{"compound": "AgCuF6", "space_group": "P312", "system": "+1.2% [1-100]/[0001] shear strain", "method": "PET-MAD-S 1.6 (machine-learned potential)", "strain energy [meV/atom]": 0.047, "shear stress τ [GPa]": 0.212}
{"compound": "LaIn2BiSe4", "space_group": "P2/m", "system": "-2.4% biaxial strain in the (010) plane", "method": "DFT (r2SCAN)", "strain energy [meV/atom]": 8.156, "direction-averaged in-plane stress σ_ip (positive for tension) [GPa]": -1.804}
{"compound": "TaNbN2", "space_group": "Imm2", "system": "-2% biaxial strain in the (001) plane", "method": "PET-OMAD-S+D3(BJ) (machine-learned potential)", "strain energy [meV/atom]": 21.36, "direction-averaged in-plane stress σ_ip (positive for tension) [GPa]": -17.32}
{"compound": "Bi2OS2", "space_group": "P4/nmm", "system": "-0.75% biaxial strain in the (001) plane", "method": "PET-MAD-S 1.6+D3(BJ) (machine-learned potential)", "strain energy [meV/atom]": 1.381, "direction-averaged in-plane stress σ_ip (positive for tension) [GPa]": -1.373}
{"compound": "graphite (C)", "space_group": "P63/mmc", "system": "+1.5% shear strain between [11-20] and [0001]", "method": "optB88-vdW", "strain energy [meV/atom]": 0.030, "shear stress τ [GPa]": 0.070}
{"compound": "Pb5SnSe6", "space_group": "P-3m1", "system": "+3% uniaxial strain along [0001]", "method": "SG4", "strain energy [meV/atom]": 3.582, "uniaxial normal stress (compression negative) [GPa]": 1.423}
{"compound": "NbPtCu4", "space_group": "F-43m", "system": "(001) plane strained biaxially by +1.2%", "method": "PET-MAD-S 1.6 (machine-learned potential)", "strain energy [meV/atom]": 3.462, "direction-averaged in-plane stress σ_ip (positive for tension) [GPa]": 3.586}
{"compound": "BaTiAs2O8", "space_group": "P-3", "system": "+4.5% biaxial strain in (0001), no Poisson relaxation", "method": "MACE-MPA-0 (machine-learned potential)", "strain energy [meV/atom]": 16.74, "direction-averaged in-plane stress σ_ip (positive for tension) [GPa]": 3.243}
{"compound": "Pb7SSe5Te", "space_group": "R3m", "system": "+3% [0001] uniaxial strain", "method": "DFT (PBEsol)", "strain energy [meV/atom]": 3.802, "uniaxial normal stress (compression negative) [GPa]": 1.456}
{"compound": "BaCaAg2As2", "space_group": "P-3m1", "system": "+1.5% uniaxial strain along [11-20]", "method": "DFT (PBEsol)", "strain energy [meV/atom]": 1.605, "uniaxial normal stress (compression negative) [GPa]": 1.512}
{"compound": "Ga5Al3Se5S3", "space_group": "P3m1", "system": "-0.75% uniaxial strain along [1-100]", "method": "rev-vdW-DF2", "strain energy [meV/atom]": 0.419, "uniaxial normal stress (compression negative) [GPa]": -0.679}
{"compound": "TaMoFe4", "space_group": "P-3m1", "system": "-1.2% biaxial strain in the (0001) plane", "method": "MACE-MPA-0 (machine-learned potential)", "strain energy [meV/atom]": 3.833, "direction-averaged in-plane stress σ_ip (positive for tension) [GPa]": -4.115}
{"compound": "Mo2STe3", "space_group": "P3m1", "system": "+1% biaxial strain in the (0001) plane", "method": "rev-vdW-DF2", "strain energy [meV/atom]": 2.336, "direction-averaged in-plane stress σ_ip (positive for tension) [GPa]": 1.649}
{"compound": "Y3Tl", "space_group": "Pm-3m", "system": "(111) plane strained biaxially by -1.5%", "method": "SevenNet-0 (machine-learned potential)", "strain energy [meV/atom]": 1.965, "direction-averaged in-plane stress σ_ip (positive for tension) [GPa]": -0.736}
{"compound": "YRu4Si6", "space_group": "I-42m", "system": "-1.5% [110] uniaxial strain", "method": "MACE-MPA-0 (machine-learned potential)", "strain energy [meV/atom]": 1.008, "uniaxial normal stress (compression negative) [GPa]": -1.298}
{"compound": "Ga6AlN2As5", "space_group": "Cm", "system": "-1.2% [010] uniaxial strain", "method": "DFT (PBEsol)", "strain energy [meV/atom]": 1.072, "uniaxial normal stress (compression negative) [GPa]": -1.460}